First-principles data

1. initially adsorbate-free CoSi2(111) with an outermost Si-Co-Si trilayer, bearing 16.4 adsorbed N atoms per nm², 1.10 nm² surface cell: r2SCAN+rVV10 (remark: a rebuilt layer, which a real surface needn't reach; from a provisional projection; r2SCAN+rVV10's magnetism here may be an artefact) average ICOHP of the N-Si bonds for added N coordinated to 3 Si -7.82 eV, average covalent bond order ICOBI between N and Si for newly added N bonded to 3 Si 0.78